First-principles data

BiSbSiO5 in P2_1 by r2SCAN → volume 17 Å³ per atom
L10 NiPd by r2SCAN → formation energy from the elements 0.0 eV atom⁻¹
Cs2NaYH3F3 in R3m by HSE06 → calculated direct band gap 5.26 eV, calculated SOC-corrected band gap 5.23 eV
CuSc3O6 in R-3 by r2SCAN → formation energy from the elements -3.0 eV atom⁻¹
BeGeAs2 in I-42d, Ga on Ge's site by a hydrogen-like model (on r²SCAN's band mass) (remark: a hydrogen-like estimate) → gallium acceptor depth relative to the valence band edge 0.04 eV, deepest defect energy level (above the VBM or below the CBM, whichever is closer) 0.04 eV
NiGaGe in F-43m, point defect H(i) by r2SCAN → binding energy of an extra hydrogen atom to the host lattice -0.92 eV, ΔV on adding one H atom 4.4 Å³, change in total magnetic moment of the cell on adding one H atom 0.00 Bohr magnetons
Ac3AlO6 in Cmc2_1, point defect H(i) by r²SCAN, against HSE06's band edges → position of the defect's donor level below E_CBM 1.50 eV, EA − EV 3.66 eV, deepest defect energy level (above the VBM or below the CBM, whichever is closer) 1.50 eV, E_f(H_i⁺) at the VBM referenced to H2(g) -2.21 eV
C15 ScNi2, (331) surface, spin polarization neglected by r2SCAN → E_vac − EF 3.6 eV
Bi3B5O12 in Pnma, (001) surface by HSE06, with the vacuum from r²SCAN+rVV10 → depth of the HSE06 conduction band edge below the vacuum level at the most stable surface 4.07 eV
Ba2CdAs2 in Pmmn by r2SCAN → decomposition energy ΔEd (compound minus competing phases) 34 meV/atom
HfSnSe4 in Pmc2_1 by r²SCAN+rVV10 → ρ 6.49 g/cc, decomposition energy ΔEd (compound minus competing phases) 58 meV/atom, cohesive energy (E_coh) 4.43 eV atom⁻¹
NdZrSb in I4/mmm by r²SCAN, with faces that a learned potential relaxed and DFT didn't → energy of formation of a 5 nm nanocrystal based on surface slabs optimised with an ML potential instead of DFT -0.669 eV atom⁻¹
LaAgTeS in R-3m by r²SCAN+rVV10 → formation energy from the elements -1.5 eV atom⁻¹
Ga7As5Se3 in P213 by a learned potential, on slabs that it relaxed and DFT didn't → mean surface energy γ of the equilibrium morphology (slabs relaxed by ML force field, not by DFT) 0.74 J m-2, Wulff area fraction of the main facet family from slabs relaxed with a machine-learning potential but not with DFT 100 %, equilibrium morphology flatness from MLFF-optimised slabs without DFT re-optimisation 1, elongation of the equilibrium crystal shape from slabs relaxed with a machine-learned potential rather than DFT 1, equilibrium morphology sphericity (slabs optimised by ML potential, not by DFT) 0.90
K3SbSe3 in P2_13, (111) surface by r²SCAN+rVV10 → E_surf 0.4 J m-2
K3Sr2Ca2Bi3F20 in Amm2 by r2SCAN → calculated direct band gap 5.06 eV
ZrFe3 in R-3m by r2SCAN → maximum atomic magnetic moment μ_max 2.63 Bohr magnetons, magnetization 1.23 T, abs(P(EF)) 15 %, magnetic energy difference ΔE = E_other − EFM (lowest-energy other order) 125 meV per magnetic atom
GdCu18In9Ga8O36 in P1 by HSE06 → calculated energy gap 1.9 eV
ZnBe3Se4 in C2 by HSE06 → valence-band Nv*K* at the HSE06 level 1.6, smallest principal hole effective mass (HSE06) 0.57 m_0, mh* in the heaviest direction (HSE06) 0.66 m_0, minimum vertical separation between the two highest valence bands near the VBM (HSE06) 0.02 eV, assured p-type complexity factor at the HSE06 level 1.6, assured DOS mass md* for holes from HSE06 0.81 m_0
Sr5V3O13 in P-3 by r²SCAN+U → net spin moment 0.0 Bohr magnetons per atom
CuMn2Te6 in Pbca by r2SCAN → incompressibility 45 GPa
SrZr2N3 in P-3m1 by PBEsol → formation energy from the elements -1.6 eV atom⁻¹
ZnNiTcO4 in C222_1, (001) surface, on: cation by r²SCAN+U → E_ads(CO) on a metal or metalloid ion -1.13 eV
Ta7MoN8 in P-6 by r2SCAN → incompressibility 322 GPa